Computed values

RhAg4 in I4/m
functional: PBEsol
density of states within about 0.4 eV of the Fermi level: 0.633 states/eV per atom
shear modulus (Hill average): 45.59 GPa
Young's modulus (Hill average): 123.6 GPa
elastic constant C11: 194.4 GPa
elastic constant C12: 110.9 GPa
elastic constant C13: 124.7 GPa

LaPt2ZnAg in F222
functional: PBEsol
density of states within about 0.4 eV of the Fermi level: 0.424 states/eV per atom
highest zone-centre vibration of the computed cell: 188.5 cm⁻¹
energy of mixing from LaPt2Zn2 and LaPt2Ag2 in the I4/mmm structure: 22.5 meV/atom